a-TiO<sub>2</sub> with a surface OH coverage of 4.1 per nm², H2O adsorbed on a full inhibitor layer of ethanol (bound by EtOH + OH* → C2H5O* + H2O; 4.1 per nm²), lateral cell area: 1.46 nm²
functional: r2SCAN+rVV10
remark: this method missed its lab check on layers' densities and losses; one patch of a glass that a learned potential made
adsorption energy of the intact molecule, negative when bound: -0.87 eV

F on O's site in amorphous Ga-Zn oxide (Ga:Zn = 1:1), at an O site originally bonded to Ga at 1.80 Å, Zn at 1.85 Å, Zn at 1.96 Å
functional: HSE06 (relaxed in HSE06)
remark: a learned potential made the glass; not checked against measurements; one site in one model; includes a lasting rearrangement of the glass
energy of the oxygen vacancy filling reaction with half a molecule of F<sub>2</sub> (defect charge 0 unfilled and +1 filled, Fermi level at the conduction band minimum, negative if favoured): -3.25 eV
energy of the oxygen vacancy filling reaction with half a molecule of F<sub>2</sub> (defect charge +2 unfilled and +1 filled, Fermi level at the conduction band minimum, negative if favoured): -4.90 eV

interstitial H in amorphous Ga-Zn-O with an Ga/Zn atomic ratio of 1/5, site average
functional: r2SCAN meta-GGA
remark: a learned potential made the glass; not checked against measurements; leaves out levels buried in the valence band, so may be too shallow; some of its traps are shallow in r2SCAN, and may ionise in a larger cell
filled Kohn-Sham defect level relative to the conduction band minimum (charge -1, as a hydroxyl beside two trapped electrons): -0.38 eV

a-Ta<sub>2</sub>O<sub>5</sub> with a surface OH coverage of 4.7 per nm², HfCl4 adsorbed on a full inhibitor layer of ethanol (bound by EtOH + OH* → C2H5O* + H2O; 4.7 per nm²), less one molecule per cell,, supercell area 1.27 nm², p<sub>gas</sub> = 10 Pa
functional: transition-state theory on rev-vdW-DF2//r2SCAN+rVV10
remark: not checked against measurements; one patch of a glass that a learned potential made; the slab has a lower form; with estimated vibrations
log₁₀ of the equilibrium fractional surface coverage of the undissociated molecule at 250 °C, reactions excluded: -3.5

single Mn adatom on α-cristobalite SiO2(101) with 4.9 single silanols per nm², before reaction with the surface
functional: rev-vdW-DF2
remark: the same calculation in r2SCAN+rVV10 missed its lab check
energy required to remove the adatom from the surface to vacuum as a free atom: 0.38 eV

Al(CH<sub>3</sub>CH(CH<sub>2</sub>)CH<sub>3</sub>)3* on Al-terminated RuAl(100)
functional: detailed balance with unit sticking on optB88-vdW//rev-vdW-DF2
remark: the same calculation in rev-vdW-DF2 missed its lab check on binding energies
common logarithm of the desorption rate coefficient k<sub>des</sub> in s⁻¹ at 200 °C: 2.4
common logarithm of the desorption rate coefficient k<sub>des</sub> in s⁻¹ at 300 °C: 5.4
common logarithm of the desorption rate coefficient k<sub>des</sub> in s⁻¹ at 400 °C: 7.4

junction of amorphous HfO<sub>2</sub> and amorphous SiO<sub>2</sub> between TiN(001) slabs with its oxygen content raised by 1.7 atoms per square nanometer, O atom (bonded to 3 Hf at 2.06 to 2.15 Å; 3.6 Å from the defect's centre; 4.5 Å into the amorphous HfO2 from the electrode's outer plane) at Ti on Hf's site (2.1 Å into the amorphous HfO2 from the electrode's outer plane) in a stack
functional: r2SCAN ΔSCF
remark: atoms' shifts narrowly missed their lab check; one small model of the interface; includes a wider rearrangement of the stack; the oxide's binding energies are probably too high
binding energy of the oxygen 1s core level from the Fermi energy, calibrated using one experimental line: 531.17 eV

θ-CuGa<sub>2</sub> in #123
functional: PBEsol + Boltzmann transport
remark: the same calculation in r2SCAN missed its lab check
a-axis phonon-limited resistivity at 295 K: 6.29 μΩ cm
phonon-limited electrical resistivity along c at 295 K: 8.50 μΩ cm
ρ<sub>ph</sub>,avg at 295 K (average over directions): 6.89 μΩ cm

indium gallium zinc oxide (InGaZnO<sub>4</sub>) in #10, V<sub>In</sub>–V<sub>O</sub> pair, Ga and Zn ordered in rows, charge 0, spin 1/2, on the In site with 6 O at a mean 2.19 Å and the O site with 3 In and 1 Zn at a mean 2.12 Å, about Cs symmetry, nucleus: Zn with 5 O at 1.97 to 2.20 Å, 2.02 Å from the atom with the most spin
functional: r2SCAN on HSE06 geometries
remark: the isotropic part lacks core polarization
isotropic hyperfine coupling constant of ⁶⁷Zn: -26.6 MHz
⁶⁷Zn anisotropic hyperfine constant b (A∥ = a + 2b): 4.18 MHz

AlH(CH<sub>3</sub>)(ads) → AlH(ads) + CH<sub>3</sub>(ads) on mixed-terminated (Al/Rh) RhAl(110)
functional: harmonic transition-state theory on RPBE//rev-vdW-DF2
remark: a bond is so stretched that an adsorbate may be little more than its pieces; the barrier may be far too high, as the path may not begin at the reactant's lowest pose
log10(k<sub>f</sub>/s⁻¹) at 200 °C: -4.1
log10(k<sub>f</sub>/s⁻¹) at 300 °C: -1.3
log10(k<sub>f</sub>/s⁻¹) at 400 °C: 0.7

an isolated pair of neutral B and Re atoms, lowest electronic state found
functional: scalar-relativistic r2SCAN
energy difference ΔE between the second-lowest and lowest electronic configurations found at a separation of 1.4 Å: 0.58 eV
energy difference ΔE between the second-lowest and lowest electronic configurations found at a separation of 1.5 Å: 0.31 eV

[TaF<sub>5</sub>(H<sub>2</sub>O)<sub>2</sub>] dissolved in water, capped octahedral, singlet
functional: B3LYP-D4/C-PCM with no outer waters
r(O–H) for the most positive H: 0.973 angstrom
zero-point energy: 162.6 kJ mol⁻¹
coordination number of Ta: 7

otherwise H-covered Ge(110), band of the S-H stretch of SH bonded to Ge (one mode per cell) at the reacting site after the step H2S(g) → SH* + H* (at two bonded surface atoms (bare Ge and bare Ge)), 1.4 nm² cell
functional: DFT (PBEsol)
remark: the product may have lower forms
average bond length for the stretching mode: 1.364 angstrom

CH<sub>3</sub>/CoSi(100), Co/Si-terminated surface, simulation cell of 1.17 nm² in the surface plane
functional: rev-vdW-DF2
remark: the surface itself rearranges; at best metastable in rev-vdW-DF2
work function for an areal density of 13.7 adsorbates per nm²: 4.19 eV
mean Bader partial charge summed over each adsorbate, at 13.7 adsorbates per square nanometer: -0.45 e

OC(O)CFO on Cu(111)
functional: RPBE//rev-vdW-DF2
remark: the same calculation in rev-vdW-DF2 missed its lab check
ΔE<sub>form</sub> (ref. H<sub>2</sub>O(g), CH<sub>4</sub>(g), HF(g), H<sub>2</sub>(g)): 5.16 eV

capacitor stack at 0 V (film: wurtzite Al<sub>0.67</sub>Sc<sub>0.33</sub>N (0001), both electrodes: B-terminated TiB<sub>2</sub> (0001)), single-domain ordered alloy film of 8 cation planes, less abundant cation in zigzag chains, atomically sharp contacts to AlB<sub>2</sub>-type TiB<sub>2</sub> strained to the film
functional: TASK on r2SCAN+rVV10 geometries
remark: not checked against measurements; the electrode is strained by up to 6.8%; an electrode reconstructed
E<sub>z</sub> in the film (+z along the out-of-plane polarization): 9.3 MV/cm

sapphire (aluminum(III) oxide), Ru<sub>Al</sub> defect, spin magnetic moments of 1 and 0 μB in charge states -4 and -5, respectively
functional: HSE06 hybrid DFT
remark: one charge is never the lowest (negative U); an unsure charge correction; such values missed their lab check
relaxation energy in charge state -4, from the equilibrium geometry of charge state -5: 1.30 eV
electron–phonon coupling strength (Huang–Rhys factor) in charge state -4, from the geometry of charge state -5: 23
effective phonon frequency ħΩ for charge state -4 in the -4/-5 configuration coordinate diagram: 46 meV
relaxation energy in charge state -5, from the equilibrium geometry of charge state -4: 1.32 eV
electron–phonon coupling strength (Huang–Rhys factor) in charge state -5, from the geometry of charge state -4: 23
effective phonon frequency ħΩ for charge state -5 in the -4/-5 configuration coordinate diagram: 47 meV

B1 magnesium monoxide, interstitial hydrogen diffusion, path: the lowest for long-range travel, charge -1
functional: r2SCAN meta-GGA
remark: not checked against measurements
lowest eigenvalue of the saddle-point elastic dipole tensor relative to the orientation-averaged ground state (positive for lattice expansion): -7.2 eV
middle eigenvalue of ΔP = P<sub>saddle</sub> − ⟨P<sub>ground</sub> state⟩, with ⟨ ⟩ the average over orientations (positive for lattice expansion): 3.7 eV
largest principal value of the saddle-point elastic dipole tensor relative to the orientationally averaged ground-state dipole tensor (positive for lattice expansion): 13.9 eV

amorphous oxide with a metal composition of In:Ga:Zn = 1:1:2, O atom (bonded to 1 In and 3 Ga at 1.82 to 2.50 Å), defect-free quenched configuration #4
functional: r2SCAN with semicore states
remark: such values missed their lab check; a learned potential made the glass
¹⁷O quadrupolar coupling constant C_Q: -3.36 MHz

hydroxylated β-Ga2O3(010), with 5.8 terminal OH and 5.8 bridging OH per nm², after replacing 0.7 OH per nm² by Br, reaction OH(surface) + 1/2 Br2(g) → Br(surface) + 1/2 O2(g) + 1/2 H2(g), 1.37 nm² cell
functional: HSE06//r2SCAN+rVV10
remark: not checked against measurements
ΔE<sub>r</sub> averaged over coverage from 0 to this value: 1.39 eV

diamond cubic elemental silicon, Au<sub>Si</sub>–V<sub>Si</sub> pair, charge -1, atom: Si with 3 Si at 2.36 to 2.43 Å and 1 Au at 2.65 Å, 2.1 Å from the defect
functional: PBEsol ΔSCF on r2SCAN geometries
remark: such values missed their lab check; one k-point can split like atoms by about 0.3 eV; the frozen core may make Si's shifts 10 to 20% too large
binding-energy shift of the Si 2p photoemission peak from its position in the defect-free material: -0.19 eV

isolated neutral H–Ru atom pair, lowest state found, referenced to the free atoms
functional: scalar-relativistic MP2
remark: not checked against measurements
interaction energy at a separation of 0.6 Å: 58.44 eV
interaction energy at a separation of 0.7 Å: 32.20 eV
interaction energy at a separation of 0.8 Å: 17.59 eV
interaction energy at a separation of 0.9 Å: 9.083 eV
interaction energy at a separation of 1 Å: 3.985 eV
interaction energy at a separation of 1.1 Å: 0.918 eV

N2H4 adsorbed on bare AlN(10-10), coverage 1.08 per nm², intact
functional: ωB97M-V//r2SCAN+rVV10
remark: not checked against measurements
E<sub>ad</sub> (negative values indicate attraction to the surface): -2.58 eV

SiH<sub>2</sub>OC(CH<sub>3</sub>)(CHC(CH<sub>3</sub>)(O))* → acac* + SiH<sub>2</sub>* on Co(0001), acac: acetylacetonate
functional: optB88-vdW//rev-vdW-DF2
remark: not checked against measurements
reaction energy with each species adsorbed separately: 0.23 eV